TaRuP (F4̄3m, #216)
functional: DFT (r2SCAN)
formation energy from the elements: -0.62 eV/atom

Cs₂TlAgF₆ (Fm3̄m, #225)
functional: hybrid DFT (HSE06)
calculated min. direct gap: 2.39 eV

ThTl₃ (Pm3̄m, #221)
functional: DFT-PBEsol
logarithmic average phonon frequency ω_log: 8.0 meV
defect-free London length λ_L: 36 nm
coherence length ξ of the defect-free superconductor: 5239 nm
λ_ep⟨(ħω)²⟩: 33 meV²

Y₂TlC (P6₃/mmc, #194)
functional: DFT (r2SCAN)
average volume per atom: 23.0 A^3/atom

Sc₂ZrN₃ (P3̄m1, #164)
functional: DFT (r2SCAN)
formation energy from the elements: -2.13 eV/atom

K₃NaBaSb₂ (R3m, #160)
functional: r2SCAN+rVV10
ρ: 3.28 g/cm³
energy above the convex hull of competing phases: 57 meV atom⁻¹
crystal binding energy relative to isolated atoms: 2.39 eV/atom

barium monoxide (P6₃/mmc, #194)
functional: DD-r2SCANH with spin-orbit coupling
DD-r²SCANH direct–fundamental gap difference E_g,dir − E_g: 0.03 eV

KLi₂BO₃ (Amm2, #38)
functional: DFT-PBEsol
total magnetic moment per atom: 0.00 μB/atom